Calculated properties

formula & space group & theory & remark & energy relative to the composition-weighted average of Al₂AsSb and Al₂AsP in their R3m forms [meV atom⁻¹] \\
\hline
Al₆As₃Sb₂P & Cm, monoclinic & PBE & doubtful: it includes the strain energy of another functional's geometry & 0.637 \\